formula  symmetry  case  functional  remark  result
AuGa  Pnma  axes b < a < c  r²SCAN + Boltzmann transport with electron-phonon scattering  this method missed its lab check  phonon-limited electrical resistivity along a at 295 K 10.5 μΩ-cm; electrical resistivity due to phonon scattering at 295 K, current along b 15.2 μΩ-cm; electrical resistivity due to phonon scattering at 295 K, current along c 20.4 μΩ-cm; electron-phonon resistivity ρ<sub>e</sub>-ph at 295 K (inverse of the orientationally averaged conductivity) 14.3 μΩ-cm; electron mean free path at 295 K, ρλ/ρ<sub>ph</sub> 9.33 nm
cubic LiPdIn<sub>2</sub>  Fm-3m  -  PBEsol + Boltzmann transport  the same calculation in r2SCAN missed its lab check  phonon-limited electrical resistivity at 295 K 9.84 μΩ-cm; phonon-limited electrical resistivity at 373 K 12.4 μΩ-cm; phonon-limited electrical resistivity at 673 K 21.8 μΩ-cm